DFT results

## ScV2Ga4 [I4/mmm]
MACE-MPA-0 (machine-learned potential) results
elastic stiffness constant C44: 55.67 GPa
ν (Hill average): 0.273
polycrystalline longitudinal sound velocity: 5.636 km/s
polycrystalline shear wave velocity: 3.151 km/s
Debye temperature from elastic wave velocities: 418.5 K

## TaCo2 [Fd-3m], on the lattice of PuCo2
r2SCAN results
near-Fermi-level density of states (DOS, window half-width ≈ 0.2 eV): 1.125 states/eV per atom
DOS spin polarization near EF: -6.02 %
maximum spin magnetic moment on a single atom: 1.683 Bohr magnetons

## orthorhombic Li2MgCl2Br2 [Cmmm]
PBEsol results
lowest Γ-point phonon frequency excluding acoustic modes (imaginary reported as negative): 82.75 cm^-1

## monoclinic Y4PSe2O [P2/m]
r2SCAN results
reflectance (589 nm): 35.09 %
589 nm refractive index: 1.427
extinction coefficient κ (λ = 589 nm): 1.704
193 nm refractive index: 2.150
extinction coefficient κ (λ = 193 nm): 1.705